When a suspended (100)-oriented film, 0.88 nm in thickness, of cubic TaN (space group Fm-3m, No. 225) (thickness of 4 atomic planes) is calculated with r2SCAN (remark: not checked against measurements), the per-atom excess energy E_exc vs. bulk (0 K) is 0.127 eV per atom and the surface excess energy based on nominal area at 0 K is 0.84 J m⁻². We ran PBEsol on rescaled r2SCAN geometries on a suspended (0001)-oriented film, 1.25 nm in thickness, of hexagonal Pd2Si (space group P-62m, No. 189) (7 atomic layers thick, both Pd/Si surface layers 1.75 Å above the subsurface Pd/Si layer as cut) (remark: not checked against measurements) and found that its per-atom excess energy E_exc vs. bulk (0 K, extra atoms vs. diamond Si) is 0.216 eV per atom and its surface energy per nominal area at 0 K (excess atoms referenced to diamond-cubic Si) is 1.54 J m⁻². When a suspended (0001)-oriented film, 3.1 nm in thickness, of trigonal Pd2Al3 (space group P-3m1, No. 164) (30-atomic-layer slab, Al-terminated on both sides, unrelaxed spacing of 1.02 Å to the subsurface Pd layer) is calculated with r2SCAN (remark: not checked against measurements), the per-atom excess energy E_exc vs. bulk (0 K) is 0.102 eV per atom and the surface excess energy based on nominal area at 0 K is 1.59 J m⁻². We ran r2SCAN on an isolated [100] nanowire with a diameter of 0.81 nm, made of orthorhombic IrSi (space group Pnma, No. 62) (20 atoms/cell, cell formula Ir10Si10) (remark: not checked against measurements; partly reconstructed from the ideal cut) and found that its per-atom excess energy E_exc vs. bulk (0 K) is 0.931 eV per atom and its surface excess energy based on nominal area at 0 K is 2.12 J m⁻². When an isolated [10-10] nanowire with a diameter of 0.74 nm, made of trigonal Ni2Al3 (space group P-3m1, No. 164) (22 atoms/cell, cell formula Al14Ni8) is calculated with r2SCAN (remark: not checked against measurements; partly reconstructed from the ideal cut; a lower structure may have been missed), the energy ΔE above the bulk crystal at T = 0 K with Al metal as the reservoir for atoms in excess of stoichiometry is 0.877 eV per atom and the 0 K surface excess energy per nominal area with a metallic Al reservoir for off-stoichiometric atoms is 1.92 J m⁻². We ran PBEsol on rescaled r2SCAN geometries on a suspended (001)-oriented film, 1.84 nm in thickness, of orthorhombic PdSi (space group Pnma, No. 62) (24-atomic-layer slab, Si-terminated on both sides, unrelaxed spacing of 0.73 Å to the subsurface Pd layer) (remark: not checked against measurements) and found that its per-atom excess energy E_exc vs. bulk (0 K) is 0.178 eV per atom and its surface excess energy based on nominal area at 0 K is 1.80 J m⁻². We ran RPBE on rescaled r2SCAN geometries on an isolated [100] nanowire with a diameter of 0.61 nm, made of orthorhombic Ru2Si (space group Pnma, No. 62) (12 atoms/cell, cell formula Ru8Si4) (remark: not checked against measurements) and found that its per-atom excess energy E_exc vs. bulk (0 K) is 1.272 eV per atom and its surface excess energy based on nominal area at 0 K is 2.35 J m⁻². When a suspended (0001)-oriented film, 0.23 nm in thickness, of hexagonal Ti (space group P63/mmc, No. 194) (1-atom-thick layer) is calculated with RPBE on rescaled r2SCAN geometries (remark: not checked against measurements), the per-atom excess energy E_exc vs. bulk (0 K) is 1.878 eV per atom and the surface excess energy based on nominal area at 0 K is 1.97 J m⁻². We ran RPBE on rescaled r2SCAN geometries on a free-standing 1.17 nm thick (01-11) film of Ta2N (space group P-3m1) (15 atomic layers, both faces Ta-terminated and cut 0.18 Å above the next N layer) (remark: not checked against measurements) and found that its per-atom excess energy E_exc vs. bulk (0 K) is 0.237 eV per atom and its surface excess energy based on nominal area at 0 K is 1.63 J m⁻². When an isolated [111] nanowire with a diameter of 0.43 nm, made of cubic TaC (space group Fm-3m, No. 225) (10 atoms/cell, cell formula Ta5C5) is calculated with PBEsol on rescaled r2SCAN geometries (remark: not checked against measurements; partly reconstructed from the ideal cut; run without spin, though it may be magnetic), the per-atom excess energy E_exc vs. bulk (0 K) is 2.454 eV per atom and the surface excess energy based on nominal area at 0 K is 3.82 J m⁻². We ran r2SCAN on a suspended (11-20)-oriented film, 0.85 nm in thickness, of hexagonal Al3Ir (space group P63/mmc, No. 194) (thickness of 4 atomic planes) (remark: not checked against measurements) and found that its per-atom excess energy E_exc vs. bulk (0 K) is 0.316 eV per atom and its surface excess energy based on nominal area at 0 K is 1.42 J m⁻². When a free-standing 2.96 nm thick (111) film of Ta (space group Im-3m) (31 atomic layers) is calculated with RPBE on rescaled r2SCAN geometries (remark: not checked against measurements), the per-atom excess energy E_exc vs. bulk (0 K) is 0.201 eV per atom and the surface excess energy based on nominal area at 0 K is 2.59 J m⁻².